Simulation summary

triclinic Sn8BeLa16Ca7O48 (space group P1) was studied in a learned potential, on a structure that the potential relaxed and DFT didn't, where its equilibrium volume V0 from ML force field relaxation only (no DFT relaxation) equals 14.08 Å³/atom, its formation energy from a machine-learning potential on its own relaxed structure without DFT relaxation equals -3.160 eV per atom and its energy relative to competing phases from a machine-learning potential, on a geometry optimized with the potential but not with DFT equals 53 meV/atom.
Within a learned potential, on a structure that the potential relaxed and DFT didn't, hexagonal ZnNa2O2 (space group P63/mmc) is found to have an equilibrium volume V0 from ML force field relaxation only (no DFT relaxation) of 16.87 Å³/atom, a formation energy from a machine-learning potential on its own relaxed structure without DFT relaxation of -1.487 eV per atom and an energy relative to competing phases from a machine-learning potential, on a geometry optimized with the potential but not with DFT of 140 meV/atom. Measurements on ZnNa2O2 (phase not stated) find a formation enthalpy of -188 kcal/mol, or -1.63 eV/atom (298 K).
cubic Al16Pd7Ti6 (space group F-43m) was studied in a learned potential, on a structure that the potential relaxed and DFT didn't, where its equilibrium volume V0 from ML force field relaxation only (no DFT relaxation) equals 15.69 Å³/atom, its formation energy from a machine-learning potential on its own relaxed structure without DFT relaxation equals -0.521 eV per atom and its energy relative to competing phases from a machine-learning potential, on a geometry optimized with the potential but not with DFT equals 161 meV/atom.
orthorhombic Ga2Ba2O5 (space group Imma) was studied in a learned potential, on a structure that the potential relaxed and DFT didn't, where its equilibrium volume V0 from ML force field relaxation only (no DFT relaxation) equals 14.22 Å³/atom, its formation energy from a machine-learning potential on its own relaxed structure without DFT relaxation equals -2.612 eV per atom and its energy relative to competing phases from a machine-learning potential, on a geometry optimized with the potential but not with DFT equals 97 meV/atom.